Simulation summary

diffusion of the Al vacancy in bulk θ-CuAl2; PBEsol (remark: the same calculation in r2SCAN missed its lab check); Em: 0.52 eV
OsAl (space group Pm-3m), Ru migration by the vacancy mechanism, on Os's site, paired with a vacancy of Os; r²SCAN (remark: not checked against measurements; an upper bound; activation energies built on it missed their lab check); Em (3D): 2.83 eV; highest saddle-point energy for solute jumps, relative to the most stable solute–vacancy pair: 2.40 eV
3C-carborundum, vacancy-mediated selenium diffusion on the silicon sublattice, path: the lowest for long-range travel, charge +1; r²SCAN (remark: not checked against measurements); migration energy: 6.15 eV; ΔVm (> 0 if the migration barrier rises under compression): 10.4 Å³; rate of change of the diffusion barrier with equibiaxial tensile strain in the (001) plane, lowest value over orientations: -294 meV/%; rate of change of the diffusion barrier with equibiaxial tensile strain in the (001) plane, highest value over orientations: -55 meV/%; lowest (signed) strain coefficient of the migration energy among orientations, under uniaxial tension along [110]: -159 meV/%; upper limit over orientations of the slope of hopping barrier versus tensile strain, uniaxial loading along [110]: 41 meV/%
diffusion of the interstitial H along the coincidence interface of Al3Sc(111) with two sheets of graphene, matched at 3:16 surface cells, rotated by 30°, graphene strained by 1.8% and 1.8%; rev-vdW-DF2 (remark: the same calculation in r2SCAN missed its lab check; an idealized interface); migration activation energy Ea,m parallel to [10-1]: 0.90 eV; migration activation energy Ea,m parallel to [-12-1]: 0.90 eV; excess migration barrier over bulk for the easiest direction: 0.75 eV; migration barrier in the easiest direction minus the bulk's, plus the segregation energy: -0.36 eV
HfC (hafnium monocarbide) (space group Fm-3m, No. 225), vacancy-assisted nickel migration, on Hf's site, paired with a vacancy of Hf; r²SCAN (remark: not checked against measurements; a lower path may be missing; activation energies built on it missed their lab check); Em (3D): 4.51 eV; highest saddle-point energy for solute jumps, relative to the most stable solute–vacancy pair: 3.09 eV
IrAl (space group Pm-3m), W migration by the vacancy mechanism, on Al's site, paired with a vacancy of Al; r²SCAN (remark: not checked against measurements; the ideal crystal is unstable in this method; activation energies built on it missed their lab check); Em (3D): 3.72 eV; highest saddle-point energy for solute jumps, relative to the most stable solute–vacancy pair: 3.72 eV
ScAl (space group Pm-3m, No. 221), vacancy-assisted tantalum migration, on Sc's site, paired with a vacancy of Sc; r²SCAN (remark: not checked against measurements; activation energies built on it missed their lab check); Em (3D): 1.89 eV; highest saddle-point energy for solute jumps, relative to the most stable solute–vacancy pair: 1.89 eV
RuSi (space group Pm-3m), Ag migration by the interstitial mechanism; RPBE on r2SCAN geometries (remark: not checked against measurements; sensitive to the numerical settings); Em (3D): 1.54 eV; formation energy of the highest transition state for Ag migration, referenced to bulk Ag: 9.16 eV
diffusion of the pair of substitutional Zn and a vacancy on Al sites along the Σ5 (310)[001] symmetric tilt grain boundary in L12 Al3Sc; r²SCAN (remark: not checked against measurements); migration activation energy Ea,m parallel to [001]: 1.16 eV; migration activation energy Ea,m parallel to [1-30]: 2.25 eV; excess migration barrier over bulk for the easiest direction: 0.09 eV; migration barrier in the easiest direction minus the bulk's, plus the segregation energy: -1.29 eV
VN (vanadium mononitride) (space group P-6m2, No. 187), vacancy-assisted bismuth migration, on N's site, paired with a vacancy of N; optB86b-vdW on r2SCAN geometries (remark: not checked against measurements; a structure wasn't relaxed in its final electronic state; an upper bound; activation energies built on it missed their lab check); Em (3D): 4.19 eV; highest saddle-point energy for solute jumps, relative to the most stable solute–vacancy pair: 1.55 eV
NiSi2 (nickel disilicide) (space group Fm-3m, No. 225), Au_i migration; PBEsol on r2SCAN geometries (remark: not checked against measurements); Em (3D): 1.78 eV; formation energy of the highest transition state for Au migration, referenced to bulk Au: 4.99 eV
migration of Cu interstitials along the (10-12) twin boundary in TaN with the WC structure; PBEsol (remark: not checked against measurements); migration activation energy Ea,m parallel to [1-210]: 0.50 eV; migration activation energy Ea,m parallel to [10-1-1]: 4.88 eV
anatase TiO2 (space group I41/amd), Ru migration by the interstitial mechanism, path: the lowest for long-range travel, charge +2; HSE06 (remark: not checked against measurements); migration energy: 1.70 eV; ΔVm (> 0 if the migration barrier rises under compression): 0.5 Å³; slope of migration energy vs. tensile biaxial strain in the (001) plane: -39 meV/%; lowest (signed) strain coefficient of the migration energy among orientations, under uniaxial tension along [100]: -78 meV/%; upper limit over orientations of the slope of hopping barrier versus tensile strain, uniaxial loading along [100]: 46 meV/%
NbB2 (space group P6/mmm), Mg migration by the interstitial mechanism; RPBE on r2SCAN geometries (remark: not checked against measurements); in-plane migration barrier, (001) plane: 2.63 eV; Em (3D): 2.88 eV; formation energy of the highest transition state for Mg migration, referenced to bulk Mg: 12.07 eV; true interstitial energy above the ground-state configuration on a host lattice site: 2.24 eV; activation energy for migration as a true interstitial, with no stop on a host atom's site: 0.39 eV
W (wolfram) (space group Im-3m, No. 229), vacancy-assisted bismuth migration, on W's site, paired with a vacancy of W; PBEsol on r2SCAN geometries (remark: not checked against measurements); Em (3D): 2.47 eV; highest saddle-point energy for solute jumps, relative to the most stable solute–vacancy pair: 0.23 eV; vacancy–solute binding energy, positive for attraction: 1.29 eV
TiSi2 (space group Cmcm), Ru migration by the interstitial mechanism, axes a < c < b; RPBE on r2SCAN geometries (remark: not checked against measurements); energy barrier for migration parallel to [100]: 3.12 eV; upper-bound migration barrier for diffusion in the (010) plane: 3.22 eV; upper bound on the migration barrier for three-dimensional diffusion: 4.32 eV; formation energy of the highest transition state for Ru migration, referenced to bulk Ru: 3.85 eV